Calculated properties

c(4×4)β reconstruction of clean GaAs(001), neutral Se atom on As's site, 1.28 nm² cell by r2SCAN+rVV10 (remark: this method missed its lab check; may include the trapping of the dopant's carrier; the dopant has lost some of that site's bonds) => segregation energy from the eighth atomic layer to the second atomic layer (a fourfold site next to two anions) (negative if favourable) -0.29 eV, segregation energy from the eighth atomic layer to the second atomic layer (a threefold site next to one anion) (negative if favourable) -0.86 eV